formula & space group & theory & remark & result \\
\hline
Mn$_3$HgS$_2$Se$_2$ & R3m, No. 160 & SevenNet-0 (machine-learned potential) & not the ground state; without LO-TO splitting & highest-frequency Γ mode without LO–TO splitting 275 cm-1 \\
Ba2Sr2Ti2Se7S & P1 & DFT (LDA) & doubtful: it includes the strain energy of another functional's geometry & ΔE$_f$ -1.79 eV per atom \\